* MgZn3S3Te (Amm2): PBE hole eff. mass (directional harmonic avg.) 0.290 m_0, modulus of rigidity (Hill average) 25.60 GPa, E_VRH 66.86 GPa, highest Γ-point phonon frequency of the simulation cell 311.7 cm⁻¹, mixing energy relative to Zn4S3Te and Mg4S3Te in the Amm2 structure -31.60 meV per atom, Poisson's ratio (Voigt–Reuss–Hill average) 0.306